First-principles data

MACE-MPA-0 (machine-learned potential) run on As2Nb (C2/m), started as C2 finished: G_VRH = 75.57 GPa, VRH-averaged elastic modulus E = 192.4 GPa, energy per atom referenced to the C2/m structure = 0.00 meV atom⁻¹, isotropic Poisson ratio (VRH) = 0.273, polycrystalline P-wave velocity = 5.705 km/s, transverse elastic wave velocity in the polycrystal = 3.189 km/s
DFT-LDA run on O2Si (Ia-3d) finished: computed energy gap = 5.57 eV [measured: O2Si (quartz, P3121): band gap 9.0 eV (approximate)]
GGA-PBEsol run on HfTa2Fe3 (P4/mmm) finished: net spin moment = 0.31 μ_B/atom
HSE06 hybrid DFT run on AlCd2In3O8 (R-3m) finished: computed energy gap = 2.74 eV
GGA-PBEsol run on Co3Mo3Pt2 (Pmm2) finished: mean atomic volume = 13.3 Å³ per atom
HSE06+BSE run on Ba2O3Zn (P-3m1) finished: BSE refractive index at 589 nm = 2.334
DFT-LDA run on CdRb2Sb2Sr (P-4m2) (remark: doubtful: it includes the strain energy of another functional's geometry) finished: formation energy = -0.60 eV atom⁻¹
r²SCAN-L run on CaCdHP (P63mc), +2% biaxial strain in the (0001) plane, other dimensions held finished: CBM effective mass = 0.52 m0
r2SCAN meta-GGA run on As2AuNa5 (R-3m) finished: mean atomic volume = 23.3 Å³ per atom
r²SCAN+SOC run on Ge2Rh6SnTi3 (Immm) finished: density of states within about 0.4 eV of the Fermi energy = 0.486 states/eV per atom
BEEF-vdW run on AsCuGe2HgP3 (P1) finished: density of states within about 0.2 eV of the Fermi energy = 0.484 states/eV per atom
MS-PBEl run on Fe3MnNiPd3 (Pmm2), at 8 GPa finished: density of states within about 0.2 eV of the Fermi energy = 0.556 states/eV per atom, spin polarization around the Fermi energy = -48.11 %, highest spin magnetic moment among all atomic sites = 3.765 μ_B
GGA-PBEsol run on Y4HfZr3O14 (R-3m) finished: computed energy gap = 2.80 eV
rev-vdW-DF2 run on Br2Ga (Cm) finished: mean atomic volume = 32.8 Å³ per atom
r2SCAN meta-GGA run on Al5Mn2Mo (I4/mmm), -4.5% uniaxial strain along [100], other dimensions held finished: net spin moment = 0.62 μ_B/atom
r²SCAN+D3(BJ) run on C12H8N2Te4 (P-1), +1% biaxial strain in the (001) plane finished: unit-cell parameter a = 3.497 Å, lattice constant b = 9.457 Å, unit cell dimension c = 10.52 Å, density = 3.371 g/cm3, mean distance to the closest neighbouring atom = 1.345 Å, min. Te–1NN distance = 1.704 Å